transition-state theory on rev-vdW-DF2//r2SCAN+rVV10 (no better than guessing on published processes) run on bare Mo(110) surface versus the β-Si3N4(0001) surface with 6.0 OH per nm² and 6.0 NH per nm², initial uptake of MoF6 with no inhibitor, p_precursor = 10 Pa (remark: this method missed its lab check on sticking probabilities; first steps on ideal surfaces, not a film's selectivity; the slab has a lower form; this approach missed its lab check on selectivity; uptake on Mo(110) may be too high) finished: log10 of the uptake rate on Mo(110) over that on hydroxylated Si3N4 (250 °C) = 9.8, log10 of the uptake rate on Mo(110) over that on hydroxylated Si3N4 (400 °C) = 8.4, log10 of the uptake rate on Mo(110) over that on hydroxylated Si3N4 (550 °C) = 7.5